First-principles data

When MgIn2GeN4 (I-42m) (-1% (100) biaxial strain) is calculated with HSE06, the V/N is 13 Å³ per atom.
When K2CdSnS4 (I-42m) (at 1.5 GPa) is calculated with SevenNet-l3i5 (machine-learned potential), the V/N is 25 Å³ per atom.
When NiCu2Al (P4/mmm) is calculated with PBEsol, the density of states N(E) averaged over approximately EF ± 0.2 eV is 0.464 states/eV per atom, the average band velocity magnitude at EF is 5.458 10⁵ m/s, the Hill shear modulus is 65.18 GPa, the E_VRH is 173.1 GPa, the elastic stiffness constant C11 is 208.8 GPa and the elastic stiffness constant C12 is 160.9 GPa.
We ran HSEsol on MnSeF (P3m1) (shear strain of +1.5% between the [11-20] and [1-100] directions) and found that its total magnetic moment per atom is 1.3 μB/atom.